With RPBE, we obtain for a free-standing 2D crystal of Al4P3N (remark: doubtful: the cell and its end members may not have kept one structure) an alloy formation energy referenced to the corresponding AlN and AlP sheets of 106.9 meV per atom.